Simulation summary

MoAs2 [C2/m], started as C2/m
functional: DFT-PBEsol
min. NN distance for Mo: 2.561 angstrom